Simulation summary

Crystal  Space group  Theory  Average high-frequency dielectric constant  Direction-averaged n(0)  Linear birefringence (e-ray index minus o-ray index)
CsNa2CuS2  #139  r2SCAN+D4  3.517  1.875  0.145